The reaction Si-H* + MoOCl4 → Si-(MoOCl4·H)* on Si(100)-(2×1), with one H on each dimer atom (1.18 nm² cell) was studied in rev-vdW-DF2//r2SCAN+rVV10 (remark: not checked against measurements), where its reaction energy (from the separated reactants to the adsorbed products) equals -0.42 eV.

The reaction Mo(PhEt)2 → C16H19Mo* + H* (by C-H scission, on the surface's metal atoms; Mo(PhEt)2 = bis(ethylbenzene)molybdenum) at a full inhibitor layer of 3-hexyne (bound by hexyne → C6H9* + ½ H2; 2.8 per nm²), less one molecule per cell, on TiN(100) (clean surface) (lateral cell area: 1.78 nm²) was studied in rev-vdW-DF2//r2SCAN+rVV10 (remark: not checked against measurements; a spectator ligand has slipped on or left its metal; a structure isn't fully relaxed), where its reaction energy (from the separated reactants to the adsorbed products) equals 0.58 eV.

*NH3 + *O → *NH2 + *OH on Rh(211) was studied in RPBE//rev-vdW-DF2 (remark: not checked against measurements), where its reaction energy (each species adsorbed separately) equals -0.38 eV.

Within r2SCAN+rVV10//rev-vdW-DF2, the loss of one H atom from adsorbed CH3CH2O to the Cu(111) surface, leaving CH3CHO* and H* (remark: not checked against measurements) is found to have a reaction energy (each species adsorbed separately) of 0.79 eV.

The reaction Cl* + H* → HCl(g) (recombinative desorption) at neighbouring atoms of two dimers in one row (Si-Cl and Si-H) on otherwise clean (2×1)-Si(001) with a lone As atom right below the active site (2.36 nm² slab cell) was studied in HSE06-D3(BJ)//r2SCAN+rVV10 (remark: not checked against measurements; its electronic state is in doubt), where its reaction energy (to the separated products) equals 2.89 eV.

Within RPBE//rev-vdW-DF2, the reaction CH3CH2OH* + I* → CH3CH2O* + HI* on Mo(110) (remark: not checked against measurements) is found to have a reaction energy (each species adsorbed separately) of 0.96 eV.

The etch step *Hf + *NH2 + HF(g) + HF(g) → *Hf-F + HF(g) + NH3(g) (HF turning NH2 into NH3, with a second HF as the proton's relay) on aminated monoclinic-phase HfO2(001) whose surface holds 3.8 bridging NH2 and 3.8 bridging OH per nm² (lateral cell area of 1.06 nm²) was studied in r2SCAN+rVV10 (remark: not checked against measurements; the surface is metastable, as it has a lower form), where its reaction energy (from the separated reactants to the separated products) equals -0.30 eV and its reaction energy (from the separated reactants to the separated products, at the best site found) equals -1.10 eV.

the reaction HCl* → Cl* + H* on Co/Si-terminated CoSi(100) precovered with 8.5 Cl per nm² (simulation cell of 1.17 nm² in the surface plane) was studied in optB88-vdW//rev-vdW-DF2 (remark: not checked against measurements; the surface itself rearranges; the layer rearranges into a higher form than its reference, and a lower one may exist), where its reaction energy (each species adsorbed separately) equals 0.49 eV.

The etch step *TiCl + *Cl → TiCl2(g) (the Ti is an adatom, and takes Cl from the terrace) on Ti(0001) whose terrace holds 5.1 Cl atoms per nm² (lateral cell area of 1.19 nm²) was studied in r2SCAN+rVV10 (remark: not checked against measurements; r2SCAN+rVV10's magnetism here may be an artefact; the open-shell product is less sure), where its reaction energy (to the separated products) equals 4.50 eV, its desorption energy of the gaseous product equals 4.61 eV and its desorption energy of the gaseous product (from its lowest adsorbed form found) equals 4.74 eV.

the loss of one O atom from adsorbed HCHO to the Pt(111) surface, leaving CH2* and O* was studied in r2SCAN+rVV10//rev-vdW-DF2 (remark: not checked against measurements), where its reaction energy (each species adsorbed separately) equals 0.08 eV.

Within r2SCAN+rVV10//rev-vdW-DF2, formation of cyclo[C(CH2CH3)(O)CCCCH]* and H* from cyclo[C(CH2CH3)(O)CCCHCH]* on the Ru(10-15) facet (remark: not checked against measurements) is found to have a reaction energy (each species adsorbed separately) of -0.01 eV.

Within rev-vdW-DF2, the reaction cyclo[C(CH2CH3)(Si)CHCHCHCH]* → (EtCp)* + Si* on Si-terminated CoSi2(111) (remark: not checked against measurements) is found to have a reaction energy (each species adsorbed separately) of 0.03 eV.

the surface reaction SiICH3_ads → CH3_ads + SiI_ads on C54 TiSi2(111), Si termination was studied in RPBE//rev-vdW-DF2 (remark: not checked against measurements), where its reaction energy (each species adsorbed separately) equals 0.48 eV.

The etch step HCl(g) → Cl (on 2 Sr) + H (on 1 O) (HCl splitting its H-Cl bond, starting over Sr and O) on tetragonal SrTiO3(001) (clean, SrO-terminated) (lateral cell area of 1.21 nm²) was studied in rev-vdW-DF2//r2SCAN+rVV10 (remark: not checked against measurements), where its reaction energy (from the separated reactants to the product) equals -2.48 eV.

The reaction Ru(CO)3(tmm·H)* + H2 → RuH(CO)3(tmm·H)* + H* (with that H on an atom that held the fragment, and then RuC7H8O3 leaves to the gas) on amorphous TiO2 at a coverage of 4.1 OH/nm² after conversion of one O-H* site to O-Ru(CO)3(tmm·H)* by Ru(tmm)(CO)3 with no gaseous byproduct (lateral cell area: 1.46 nm²) was studied in ωB97M-V//r2SCAN+rVV10 (remark: not checked against measurements; one patch of a glass that a learned potential made), where its reaction energy (from the separated reactants to the adsorbed products) equals -0.47 eV, its reaction energy (from the separated reactants to the separated products) equals 0.47 eV and its desorption energy of the gaseous product equals 0.95 eV.

The reaction Ru(tmm)(CO)3 → Ru(tmm)(CO)2* + CO (Ru(tmm)(CO)3 = tricarbonyl(trimethylenemethane)ruthenium) at a full inhibitor layer of butyl(dimethylamino)dimethylsilane (bound by SiMe2(nBu)(NMe2) + H* → SiC6H15* + C2H7N; 0.7 per nm²) on methylated a-SiO2 slab modeling SiOCH, bearing 2.8 Si-CH3 groups and 1.4 OH groups per nm² (lateral cell area: 1.45 nm²) was studied in HSE06-D3(BJ)//r2SCAN+rVV10 (remark: not checked against measurements; one patch of a glass that a learned potential made; the slab may have a lower form), where its reaction energy (from the separated reactants to the adsorbed products) equals 1.32 eV and its reaction energy (from the separated reactants to the separated products) equals 1.54 eV.

Within rev-vdW-DF2, the elementary step NH3* + F* → NH2* + HF* on Al/Ni-terminated NiAl(110) (remark: not checked against measurements) is found to have a reaction energy (each species adsorbed separately) of 1.19 eV.

Within HSE06-D3(BJ)//r2SCAN+rVV10, the reaction Si-H* + HfCl4 → Si-HfCl3* + HCl on H-terminated 4H-SiC(0001) (one H per surface Si atom) (lateral cell area: 0.98 nm²) (remark: not checked against measurements; on the hexagonally stacked one of this polytype's two terraces) is found to have a reaction energy (from the separated reactants to the adsorbed products) of 1.54 eV, a reaction energy (from the separated reactants to the separated products) of 1.78 eV and a desorption energy of the gaseous product of 0.24 eV.

Within RPBE//r2SCAN+rVV10, the reaction MoF6 → MoF4* + F* + F* (in which further bonds part too) on TiC(100) (clean surface) (lateral cell area: 1.21 nm²) (remark: not checked against measurements; other bonds change too) is found to have a reaction energy (from the separated reactants to the adsorbed products, with the surface annealed) of -2.21 eV.

the loss of one H atom from adsorbed CH2 to the W(110) surface, leaving CH* and H* was studied in rev-vdW-DF2 (remark: not checked against measurements), where its reaction energy (each species adsorbed separately) equals -0.88 eV.

The reaction O-H* + SiMe3(NMe2) → O-SiMe3* + HNMe2 (SiMe3(NMe2) = (dimethylamino)trimethylsilane) on hydroxylated monoclinic ZrO2(-111), with 4.5 bridging OH per nm² (1.33 nm² cell) was studied in HSE06-D3(BJ)//r2SCAN+rVV10 (remark: not checked against measurements), where its reaction energy (from the separated reactants to the adsorbed products) equals -1.71 eV, its reaction energy (from the separated reactants to the separated products) equals -1.19 eV and its desorption energy of the gaseous product equals 0.52 eV.

Within r2SCAN+rVV10//rev-vdW-DF2, the reaction CF* → C* + F* on Ir(111) (remark: not checked against measurements) is found to have a reaction energy (each species adsorbed separately) of 0.49 eV.

SiHF2(ads) → SiHF(ads) + F(ads) on tetragonal MoSi2(110) (Mo/Si termination) was studied in r2SCAN+rVV10//rev-vdW-DF2 (remark: not checked against measurements), where its reaction energy (each species adsorbed separately) equals 0.35 eV.

The reaction SiCl3* + H* → SiCl2* + HCl(g) (elimination from an adsorbed fragment; the group's Cl leaves with the other site's H, and its Si atom bonds to that site) at the two atoms of one dimer (Ge-SiCl3 and Ge-H) on Si(001)-(2×1) with all other surface sites capped by H (2.36 nm² slab cell) was studied in ωB97M-V//r2SCAN+rVV10 with a CCSD(T) cluster correction (remark: not checked against measurements), where its reaction energy (to the separated products) equals 2.20 eV, its reaction energy (to the adsorbed products, before desorption) equals 1.97 eV and its desorption energy of the gaseous product equals 0.23 eV.